Simulation summary

| Compound | System | Method | Remark | Result |
|---|---|---|---|---|
| M-phase (P21/c) HfO2 (011) film with 8 layers of metal ions and vacuum on both sides | with 3 × (O added as a peroxide) on each face per 37 Å² cell | r2SCAN+rVV10 | not checked against measurements | mean bond length in cation layer 1 (counted from the surface, mean of both faces) 2.124 Å; mean bond length in cation layer 2 (counted from the surface, mean of both faces) 2.132 Å; mean bond length in cation layer 3 (counted from the surface, mean of both faces) 2.130 Å; mean bond length in cation layer 4 (counted from the surface, mean of both faces) 2.127 Å |
| a free-standing (110) film of 4 cation layers cut from rutile (P42/mnm) SnO2 | 2×1 cell, with 1 × (3 O replaced by 2 N) on each face per 43 Å² cell | r2SCAN+rVV10 | not checked against measurements | mean bond length in cation layer 1 (counted from the surface, mean of both faces) 2.062 Å; mean bond length in cation layer 2 (counted from the surface, mean of both faces) 2.062 Å |